With GGA-PBEsol, we obtain for LaSe [Fm-3m] (at the lattice parameters of LaS) (remark: without LO-TO splitting) a highest Γ-point phonon frequency of 225 cm-1. Calculations on FeRhGe [P-62m] (+6.75% shear strain between [11-20] and [1-100]) with LAK yield an electronic density of states near the Fermi level (within about 0.2 eV) of 0.478 states/eV per atom, a DOS spin polarization near EF of -63.57 % and a highest spin magnetic moment among all atomic sites of 3.159 μB. With GGA-PBEsol, we obtain for TaVO5 [Pmc2_1] a formation energy of -2.5 eV per atom. Calculations on YScAl2N4 [Pmm2] (biaxially strained by -1% in the (001) plane) with GGA-PBE yield an atomic volume of 11 Å³/atom.